Task: estimate the r²SCAN result for an additional Cl atom in a-Ta$_{50}$N$_{32}$O$_{18}$ (in one cell, at the highest saddle of the easiest endless path, with nearby atoms Ta 2.30, Ta 2.33, Ta 2.45, N 2.48, N 2.62, Ta 2.65, Ta 2.90 Å away) (remark: a learned potential made the glass).
Answer: AIM charge of Cl -0.80 e, approximate partial volume of Cl 29.5 Å^3 and Δr$_{max}$ over all host atoms (found for N) 1.92 angstrom

Q: What does PBEsol on HSE06 geometries give for a pair made of an yttrium-on-aluminum substitution and a hafnium-on-aluminum substitution in AlN (aluminium nitride) (charge 0, spin 1/2, about C1 symmetry, nucleus: Hf with 4 N at 2.02 to 2.10 Å, part of the defect and with the most spin)?
A: The net unpaired spin inside the atomic Voronoi polyhedron is 0.276 electrons.

Task: estimate the r2SCAN ΔSCF on r2SCAN+rVV10 geometries result for a C atom (in a molecule with no bond to the surface; bonded to H, 2 C and Zr; one of 5 alike) of intact adsorbed ZrCp(NMe2)3 on α-cristobalite SiO$_2$ (101) with silanol number α$_{OH}$ = 4.9 nm⁻² (single silanols) (surface coverage 0.61 nm⁻²) (remark: not checked against measurements; at best metastable, as a reacted form is lower).
Answer: ΔE$_B$(C 1s) relative to C(H, 2 C, Zr) in gaseous ZrCp(NMe2)3 0.43 eV, initial-state part of the C 1s shift (relative to C bonded to H, 2 C and Zr in gaseous ZrCp(NMe2)3) 1.00 eV and final-state (screening) part of the C 1s shift (relative to C bonded to H, 2 C and Zr in gaseous ZrCp(NMe2)3) -0.57 eV

Task: estimate the r²SCAN result for interstitial O at the threading screw (c-type) dislocation in GaN (gallium mononitride) in P6$_3$mc, no. 186 (b = [0001], line direction [0001], lowest-energy core found, one defect every 10.4 Å along the line).
Answer: O nearest-neighbour distance at the dislocation core (q = +2) 1.85 angstrom, Loewdin partial charge of the oxygen atom at the dislocation core, for overall defect charge +2 -0.69 e, distance r from the core center, most stable site, charge state +2 3.2 angstrom and ΔV/V (Voronoi) of its most favorable site in the clean core (q = +2) 1.0 %